amorphous InGaZnO4 with a low mass density of 5.24 g cm⁻³, O atom (bonded to 1 In and 3 Zn; 2.81 Å from the defect) at an O vacancy holding one H (charge -1; as H on metal; the missing O was bonded to 2 Ga and 1 Zn; nearest metals Ga at 1.4 Å, Ga at 1.4 Å, Zn at 1.9 Å, Ga at 3.8 Å and In at 3.8 Å) by LAK on r²SCAN geometries (remark: such values missed their lab check; a learned potential made the glass; metals trap two of the electrons, and in HSE06 such forms are almost never as stable as charge +1) -> oxygen-17 quadrupolar coupling C_Q -0.91 MHz